Calculated properties

Within r²SCAN+rVV10, NbNa₂Se₃ (101̄) in C2/m, No. 12 is found to have a surface energy of 0.4 J/m².
The (114) surface of LaThRu2As2O2 in P4mm was studied in r²SCAN, where its surface energy equals 1.4 J/m².
Within r²SCAN, Ga₃GeAs₃ (011̄2) in R3, No. 146 is found to have a surface energy of 0.8 J/m².
PrSb₃S₆ (102̄) in P2₁/m, No. 11 was studied in r²SCAN+rVV10, where its surface energy equals 0.3 J/m².
Within r²SCAN, RuMoGe (111) in F4̄3m, No. 216 is found to have a surface energy of 2.2 J/m².
GaZnCd₂Si₂As₅S (12̄0) in P1, No. 1 was studied in r²SCAN, where its surface energy equals 0.6 J/m².
Within r²SCAN+rVV10, SnSe (001) in P4₁2₁2, No. 92 is found to have a surface energy of 0.2 J/m².
ordered Ge₀.₈Si₀.₂Te (101̄7) in R3m, No. 160 was studied in r²SCAN+rVV10, where its surface energy equals 0.4 J/m².
Within r²SCAN, In₅ON₄ (0001) in P3̄m1, No. 164 is found to have a surface energy of 0.5 J/m².
Within r²SCAN, β-AlCo (211) is found to have a surface energy of 2.7 J/m².
Within r²SCAN, RuTa₃ (110) in P4/mmm, No. 123 is found to have a surface energy of 2.9 J/m².
Within r²SCAN, the (011) surface of CoNiBe2 in Pmc21 is found to have a surface energy of 2.5 J/m².
Within GGA-PBEsol, Zn₂RhDy (311) in Fm3̄m, No. 225 is found to have a surface energy of 0.9 J/m².
PtAg₂O₃ (130) in Cm, No. 8 was studied in r²SCAN (remark: may be polar), where its surface energy equals 0.9 J/m².
Within r²SCAN, the (311) surface of CaTa2O6 in Pbcn is found to have a surface energy of 1.1 J/m².
Within r²SCAN, ZnSnB₂O₆ (101̄7) in R3̄, No. 148 is found to have a surface energy of 1.0 J/m².
Within r²SCAN, Ti₆SiC₄ (130) in Cmcm, No. 63 is found to have a surface energy of 1.9 J/m².
Within r²SCAN+rVV10, ordered Cs₂Te₁.₅S₁.₅ (001) in P1, No. 1 is found to have a surface energy of 0.3 J/m².
Within r²SCAN+U, Fe₂Mn₃K₂O₁₀ (001) in C2/m, No. 12 (remark: may be polar) is found to have a surface energy of 1.1 J/m².
Within r²SCAN, ordered Hf₂In₀.₅Ga₀.₅C (0001) in P6̄m2, No. 187 is found to have a surface energy of 1.8 J/m².
Within r²SCAN+rVV10, TeSeO₄ (100) in P4₂/n, No. 86 is found to have a surface energy of 0.6 J/m².
The (103) surface of Fe3Rh2Ir3 in P4/mmm was studied in r²SCAN, where its surface energy equals 2.4 J/m².
The (211) surface of Al2CO in I-42d was studied in r²SCAN+rVV10, where its surface energy equals 2.3 J/m².